Calculated properties

Calculations on TaW (P4/nmm) with DFT-r2SCAN yield a mass density of 17.99 g/cc, an energy relative to the most stable decomposition products of 24 meV atom⁻¹, a cohesive energy of the solid of 8.04 eV atom⁻¹ and a DOS(E_F) of 0.60 per eV per atom.
With r2SCAN+rVV10, we obtain for K3Cu5Se5 (Cmcm) a mass density of 3.95 g/cc, an energy relative to the most stable decomposition products of 124 meV atom⁻¹, a cohesive energy of the solid of 3.41 eV atom⁻¹ and a DOS(E_F) of 0.24 per eV per atom.